Computed values

[DFT-r2SCAN] Pd4MnH(0 1 0) (Cmmm): specific surface energy = 1.16 J/m2
[DFT-r2SCAN] Ca2OSe (P4/nmm): V/N = 21.5 A^3/atom
[DFT-r2SCAN] K2PtO4 (I4/mmm): V/N = 19.2 A^3/atom
[DFT-r2SCAN] Cr5Si3 (I4/mcm), spin-restricted: calculated density = 6.21 g/cm³, crystal binding energy relative to isolated atoms = 4.06 eV/atom, DOS(EF) = 0.825 per eV per atom; vs experiment: Cr5Si3 (T1, tetragonal, I4/mcm): density = 5.82 g/cm³ (calculated from X-ray lattice constants)
[DFT-r2SCAN] CuCoFe2(1 0 0) (P4/mmm): specific surface energy = 2.64 J/m2
[r2SCAN+rVV10] ordered Sr0.5Ca0.5AuAs(10-13) (P-3m1): work function Φ = 2.86 eV
[r2SCAN+U] Mo2AlFeNa2O10 (P-1): calculated density = 4.14 g/cm³, E_hull (compound itself excluded from the hull) = 95 meV per atom
[G0W0@HSE06 with spin-orbit coupling] NaHgAs (Fddd): signed inversion gap at the G0W0 level (negative when bands are inverted) = 2.65 eV, G0W0 class margin = 2.65 eV, persistent inversion energy in the single-shot GW approximation = 2.65 eV
[r2SCAN+rVV10] Sn4AgAs3 (P-43m): K0 = 50 GPa
[DFT-r2SCAN] MnReGe2 (P2_1): calculated density = 10.92 g/cm³, E_hull (compound itself excluded from the hull) = 59 meV per atom, crystal binding energy relative to isolated atoms = 4.65 eV/atom, DOS(EF) = 0.27 per eV per atom
[DFT-r2SCAN] Al5O3N3 (Pmm2): net magnetic moment μ = 0.00 μB/atom
[r2SCAN+U] SrTi4V3O12 (C2/m): calculated density = 4.39 g/cm³, E_hull (compound itself excluded from the hull) = 58 meV per atom